Simulation summary

Task: estimate the SevenNet-l3i5 (machine-learned potential) result for kesterite-type CZGSe.
Answer: bulk modulus 59 GPa

Task: estimate the DFT (PBEsol) result for IrSrGe3 (No. 107).
Answer: formation enthalpy -0.58 eV atom⁻¹

Task: estimate the DFT (r2SCAN) result for AlZnTi2 (No. 139).
Answer: mean density of states in a window of roughly ±0.2 eV centred on E_F 0.885 states/eV per atom, mean carrier speed at the Fermi energy 3.354 10⁵ m/s, Drude plasma energy ħω_p averaged over directions 4.317 eV, ω_p (basal plane) 4.647 eV, c-axis unscreened plasma energy 3.567 eV and ρ_0λ averaged over transport directions 9.809 10⁻¹⁶ Ω m²

Q: What does HSE06+BSE give for Sr2GeN2F2 (No. 164)?
A: The binding energy E_b of the lowest-energy direct exciton is 1.468 eV.

Task: estimate the DFT (r2SCAN) result for C15 Pt2La.
Answer: lowest Γ-point phonon frequency excluding acoustic modes (imaginary reported as negative) 54.78 cm^-1

Q: What does r²SCAN+D3(BJ) give for CsK2YNb2O8 (P-3m1)?
A: The electron effective mass m* is 1.02 mₑ.

Task: estimate the HSE12s result for V2Se5 (No. 15).
Answer: maximum site-projected spin moment 2.122 μB

Task: estimate the DFT (PBEsol) result for B4PAs2Sb (No. 25).
Answer: formation enthalpy 0.02 eV atom⁻¹

Q: What does DFT (r2SCAN) give for GaNi2Y2 (No. 71) (biaxially strained by +1.5% in the (001) plane)?
A: The lowest Γ-point phonon frequency excluding acoustic modes (imaginary reported as negative) is 125.4 cm^-1.

Task: estimate the DFT (r2SCAN) result for AlCd2AgTe4 (No. 121) (at 3 GPa).
Answer: calculated E_g 1.61 eV

Q: What does hybrid DFT (HSE06) give for YCsSSe (No. 160)?
A: The calculated E_g is 2.90 eV.

Task: estimate the hybrid DFT (HSE06) result for ordered Sc0.2Ga0.6In0.2N (No. 44).
Answer: calculated E_g 2.03 eV

Q: What does hybrid DFT (HSE06) give for ordered Ca2In0.5Ga2.5Si (No. 44)?
A: The calculated E_g is 0.00 eV.

Q: What does DFT (PBEsol) give for ordered Cs0.5Rb0.5Cu2VS4 (No. 6)?
A: The isotropic aggregate V_S is 1.763 km s⁻¹ and the Debye temperature Θ_D from the average sound velocity is 207.0 K.

Task: estimate the hybrid DFT (HSE06) result for GaKAsH (No. 156).
Answer: calculated E_g 1.93 eV

Task: estimate the PET-OMAD-S (machine-learned potential) result for HfScP2 (No. 166).
Answer: lowest Γ-point phonon frequency excluding acoustic modes (imaginary reported as negative) 161.9 cm^-1

Q: What does BLYP give for CdLi2SiSe2Te2 (No. 42)?
A: The calculated E_g is 0.74 eV.

Task: estimate the TASK result for ordered Mg0.5Zn0.5SiSb1.5P0.5 (No. 1) (+1.6% axial strain along [001] at fixed cross-section).
Answer: calculated E_g 1.42 eV

Q: What does PET-MAD-S 1.6 (machine-learned potential) give for B1 titanium monocarbide (ε_[111] = -1%, uniaxial)?
A: The strain-induced change in total energy is 1.383 meV per atom and the uniaxial stress σ (positive in tension) is -4.203 GPa.

Task: estimate the PET-MAD-S 1.6 (machine-learned potential) result for CuBa2O3 (No. 71) (remark: without LO-TO splitting).
Answer: highest optical phonon frequency at Γ 457 cm^-1

Q: What does DFT (PBEsol) give for Sn5C2Ge3 (Cm)?
A: The lowest Γ-point phonon frequency excluding acoustic modes (imaginary reported as negative) is 47.35 cm^-1.

Q: What does WC give for AlCuNiZr (No. 164)?
A: The calculated E_g is 0.00 eV.

Q: What does DFT (PBEsol) give for Ga4PN2Sb (No. 6) (remark: doubtful: it relaxed to a cell whose proportions differ from the given one's by over 8%)?
A: The lowest Γ-point phonon frequency excluding acoustic modes (imaginary reported as negative) is 63.43 cm^-1.

Task: estimate the DFT (PBEsol) result for PdIrNb6 (No. 139).
Answer: bulk modulus 211 GPa